DFT results

Compound, Space group, Functional, Remark, Energy of mixing from CaAg2 and SrAg2 in the Imma structure [meV/atom]
ordered Sr0.5Ca0.5Ag2, Cm, OFR2, doubtful: it includes the strain energy of another functional's geometry, 6.665